First-principles data

Crystal & Symmetry & System & Theory & Remark & Surface energy γ [J m-2] \\
\hline
Y$_{6}$MoSb$_{2}$ (11$\bar{2}$0) & P$\bar{6}$2m, #189 & - & DFT-r2SCAN & - & 0.96 \\
tetragonal BiOI (001) & P4/nmm, #129 & - & r²SCAN+rVV10 & - & 0.14 \\
Zn$_{6}$In$_{5}$GaAs$_{6}$Te$_{6}$ (232) & Pmm2, #25 & - & r²SCAN+rVV10 & - & 0.58 \\
Mg$_{2}$CrN$_{3}$ (12$\bar{1}$) & P$\bar{1}$, #2 & - & DFT-r2SCAN & - & 0.92 \\
Pd9Te4 & P21/c & (10-1) surface & RPBE & - & 0.49 \\
Pt$_{2}$GaO$_{6}$ (110) & P4$_{2}$/mnm, #136 & - & DFT-r2SCAN & - & 1.43 \\
Ac$_{2}$MgHfS$_{6}$ (112) & P2$_{1}$/c, #14 & - & r²SCAN+rVV10 & - & 0.89 \\
Ta$_{4}$Ni$_{2}$Rh$_{3}$Ir$_{7}$ (001) & P$\bar{4}$m2, #115 & no spin & DFT-r2SCAN & - & 3.18 \\
Mg$_{11}$Zn$_{4}$CrS$_{16}$ (001) & I4/mmm, #139 & - & DFT-r2SCAN & - & 0.40 \\
YCo$_{3}$B$_{2}$ (0001) & P6/mmm, #191 & - & DFT-r2SCAN & - & 2.39 \\
Ge$_{2}$SiN$_{4}$ (10$\bar{2}$) & P2$_{1}$/m, #11 & - & DFT-r2SCAN & - & 1.93 \\
Fe12CN2 & P312 & (10-11) surface & DFT-r2SCAN & - & 2.05 \\
Sr$_{10}$Ca$_{2}$Al$_{14}$O$_{32}$Te (100) & I$\bar{4}$, #82 & - & DFT-r2SCAN & perhaps lowered by a distortion & 1.20 \\
BaGa$_{4}$Se$_{7}$ (012) & Pc, #7 & - & r²SCAN+rVV10 & perhaps lowered by a distortion & 0.54 \\
Ca$_{3}$Ge$_{2}$ (0001) & R$\bar{3}$, #148 & - & DFT-r2SCAN & - & 0.73 \\
Ti$_{4}$Os$_{2}$O (100) & Fd$\bar{3}$m, #227 & - & DFT-r2SCAN & - & 2.48 \\
L21 Au$_{2}$HfIn (211) & - & - & DFT-r2SCAN & - & 1.19 \\
NaSr$_{3}$SbO$_{6}$ (10$\bar{1}$) & C2, #5 & - & DFT-r2SCAN & perhaps lowered by a distortion & 0.69 \\
Th$_{2}$MoO$_{5}$ (211) & I4/m, #87 & - & DFT-r2SCAN & - & 1.43 \\
Ti$_{2}$Mo$_{4}$CoAl (12$\bar{3}$8) & R$\bar{3}$m, #166 & - & DFT-r2SCAN & - & 2.70 \\
Eu$_{2}$Pt$_{2}$O$_{7}$ (110) & Fd$\bar{3}$m, #227 & - & DFT-r2SCAN & - & 1.61 \\
ordered Mg$_{0.5}$Cd$_{0.5}$SiAs$_{2}$ (102) & I$\bar{4}$, #82 & - & r²SCAN+rVV10 & - & 0.84 \\
2H delafossite CuAlO$_{2}$ (10$\bar{1}$0) & - & - & DFT-r2SCAN & - & 1.15 \\
HfS$_{2}$ (100) & Ibam, #72 & - & r²SCAN+rVV10 & - & 0.08 \\
Mg$_{3}$In$_{4}$ (01$\bar{1}$2) & R$\bar{3}$, #148 & - & r²SCAN+rVV10 & - & 0.61 \\
LiRh$_{4}$InGa$_{4}$ (310) & P4/m, #83 & - & r²SCAN+rVV10 & - & 1.45 \\
K$_{3}$AgHgSb$_{2}$ (301) & Pc, #7 & - & DFT-r2SCAN & - & 0.28 \\
V7Te10 & C2/m & (40-1) surface & r²SCAN+rVV10 & - & 0.80 \\
Zn$_{2}$TiSnN$_{4}$ (010) & Pmn2$_{1}$, #31 & - & DFT-r2SCAN & - & 1.00 \\
Pt$_{7}$GaO$_{15}$F (02$\bar{2}$1) & R3, #146 & - & DFT-r2SCAN & - & 1.63 \\
LaNb$_{3}$O$_{9}$ (11$\bar{1}$) & C2/m, #12 & - & DFT-r2SCAN & - & 0.99 \\
Cd$_{12}$As$_{7}$Te$_{2}$ (511) & C2/m, #12 & - & DFT-r2SCAN & - & 0.39 \\